Simulation summary

- Na<sub>2</sub>CdBr<sub>4</sub> (Cmmm): r2SCAN+rVV10 shifted to the HSE06 gap threshold energy for direct absorption of 1 per micrometer 4.60 eV, calculated absorption edge offset above E<sub>g</sub> 0.22 eV, threshold energy for direct absorption of 10 per micrometer 5.24 eV, direct contribution to the absorption coefficient at 589 nm 0.00 per μm, ideal solar cell efficiency η (thickness L = 0.5 μm, direct absorption) 0.0 %